Calculated properties

Q: What does r2SCAN meta-GGA give for Cl substituting for Cu at the coincidence interface of Al-terminated θ-CuAl2(001) with Ta-terminated WC-type TaN(0001) (1.08 nm² of interface per solute atom, surface cell ratio 3:15, relative rotation 15°, residual TaN strain 0.1% / -3.7%) (remark: not checked against measurements; an idealized interface, with no sites tried inside the TaN; the solute relaxes over 1 Å off that site)?
A: The segregation energy from its most stable form, off the lattice sites beside an empty Cu site, in bulk CuAl2 (negative if bound) (most stable site) is -1.67 eV.

Task: estimate the RPBE result for Cl substituting for Cu at the coincidence interface of Al-terminated θ-CuAl2(001) with Ti(0001) (A = 1.08 nm² per solute, coincidence lattice of 3:15 surface meshes, azimuthal rotation 15°, Ti strained by 0.1% and -3.6%) (remark: not checked against measurements; an idealized interface, with no sites tried inside the Ti; the partner has distorted; may depend strongly on the coverage; the interface was relaxed in a higher electronic state; the solute relaxes over 1 Å off that site).
Answer: segregation energy from its most stable form, off the lattice sites beside an empty Cu site, in bulk CuAl2 (negative if bound) (most stable site) -2.23 eV

Task: estimate the RPBE result for Cl on Cu sites at the (211) twin boundary in θ-CuAl2 (areal solute density 1/0.74 nm⁻²) (remark: not checked against measurements; may depend strongly on the coverage; the solute relaxes over 1 Å off that site).
Answer: segregation energy from its most stable form, off the lattice sites beside an empty Cu site, in bulk CuAl2 (negative if bound) (most stable site) -0.67 eV